| Crystal | Method | Longitudinal wave velocity of the polycrystalline aggregate [km/s] | Transverse wave speed c_T in a polycrystalline solid [km/s] | θ_D^el [K] | measured |
|---|---|---|---|---|---|
| C15 YAl₂ | DFT (PBE) | 6.407 | 3.920 | 471.9 | Debye temperature = 473 K (MgCu2 type, calorimetric, specific heat) |